Calculated properties

We ran HSE on Sb at the Po position (Sb(Po)) (site 1 of 3) in Tl2Po (P3, trigonal) (11.1% Sb doping) (remark: doubtful: the moment doesn't fit the electron count, so bands are partly filled on this k-mesh) and found that its computed energy of the lowest unoccupied state relative to the highest occupied state is 0.000 eV, its net spin magnetization integrated over the cell is 0.750 μ_B and its max. atomic spin moment ms is 0.192 μ_B. We ran MS-PBEl on Ti23PbAl8O4 (P4mm) and found that its computed energy of the lowest unoccupied state relative to the highest occupied state is 0.000 eV. We ran HSE on Te at the In position (Te(In)) in wurtzite InSb (12.5% Te doping) and found that its computed energy of the lowest unoccupied state relative to the highest occupied state is 0.000 eV. When Ge substituting for P (site 4 of 5) in In5GaP5As (P3m1) (1 in 20) is calculated with GGA-PBEsol (remark: doubtful: the moment doesn't fit the electron count, so bands are partly filled on this k-mesh), the computed energy of the lowest unoccupied state relative to the highest occupied state is 0.000 eV.